With rev-vdW-DF2, we obtain for an ordered monolayer of the phosphonic acid C12H27O3P (R-PO(OH)2 → RPO3* + H2, R = dodecyl) on bare Pt(111) (remark: not checked against measurements; a small difference, which magnifies errors) a differential reaction energy per molecule from 3.75 to 4.28 molecules/nm² (negative = favorable) of -1.1 eV and a differential reaction energy per molecule from 4.28 to 5.00 molecules/nm² (negative = favorable) of -0.2 eV. With BEEF-vdW on rev-vdW-DF2 geometries, we obtain for an ordered monolayer of the sulfonic acid C6H6O3S (R-SO3H → RSO3* + ½ H2, R = phenyl) on pristine Al(111) (remark: not checked against measurements; a thicker slab binds a little more weakly; a small difference, which magnifies errors) a differential reaction energy per molecule from 3.63 to 4.15 molecules/nm² (negative = favorable) of -1.5 eV and a differential reaction energy per molecule from 4.15 to 4.84 molecules/nm² (negative = favorable) of -1.1 eV. Calculations on an ordered monolayer of the amine C18H39N (R-NH2 → RNH2*, R = octadecyl) on pristine Cu(110) with BEEF-vdW on rev-vdW-DF2 geometries (remark: not checked against measurements; a thicker slab binds a little more weakly; a small difference, which magnifies errors) yield a differential reaction energy per molecule from 3.72 to 4.46 molecules/nm² (negative = favorable) of -1.7 eV and a differential reaction energy per molecule from 4.46 to 5.58 molecules/nm² (negative = favorable) of -0.1 eV. With optB88-vdW on rev-vdW-DF2 geometries, we obtain for an ordered monolayer of the carboxylic acid C13H23F3O2 (R-COOH → RCOO* + H*, R = 12,12,12-trifluorododecyl, H* on a surface anion) on bare rutile TiO2(110) (remark: not checked against measurements; sensitive to the slab's thickness; a small difference, which magnifies errors; at one density or more, not every molecule is bonded to the surface; at one density or more, protons moved, so the layer isn't quite the equation's product) a differential reaction energy per molecule from 3.49 to 3.92 molecules/nm² (negative = favorable) of -1.6 eV. With rev-vdW-DF2, we obtain for an ordered monolayer of the phosphonic acid C7H9O3P (R-PO(OH)2 → RPO3H* + ½ H2, R = benzyl) on pristine Rh(111) (remark: not checked against measurements; a small difference, which magnifies errors) a differential reaction energy per molecule from 3.22 to 4.02 molecules/nm² (negative = favorable) of -1.6 eV and a differential reaction energy per molecule from 4.02 to 4.60 molecules/nm² (negative = favorable) of -0.8 eV. Calculations on an ordered monolayer of the thiol C6HF5S (R-SH → RS* + ½ H2, R = pentafluorophenyl) on pristine Ag(111) with rev-vdW-DF2 (remark: not checked against measurements; without the metal adatoms that real thiolates bind; a small difference, which magnifies errors) yield a differential reaction energy per molecule from 2.78 to 3.47 molecules/nm² (negative = favorable) of -1.0 eV and a differential reaction energy per molecule from 3.47 to 3.97 molecules/nm² (negative = favorable) of -0.4 eV. Calculations on an ordered monolayer of the phosphonic acid C18H39O3P (R-PO(OH)2 → RPO3H* + H*, R = octadecyl, H* on a surface anion) on bare rutile GeO2(110) with BEEF-vdW on rev-vdW-DF2 geometries (remark: not checked against measurements; sensitive to the slab's thickness; a small difference, which magnifies errors; at one density or more, protons moved, so the layer isn't quite the equation's product) yield a differential reaction energy per molecule from 2.80 to 3.74 molecules/nm² (negative = favorable) of -1.8 eV. Calculations on an ordered monolayer of the carboxylic acid C13H10O2 (R-COOH → RCOO* + H*, R = biphenyl-4-yl, H* on a surface anion) on unmodified AlN (10-10) surface with BEEF-vdW on rev-vdW-DF2 geometries (remark: not checked against measurements; a small difference, which magnifies errors) yield a differential reaction energy per molecule from 2.59 to 3.24 molecules/nm² (negative = favorable) of -5.5 eV and a differential reaction energy per molecule from 3.24 to 4.32 molecules/nm² (negative = favorable) of -2.7 eV.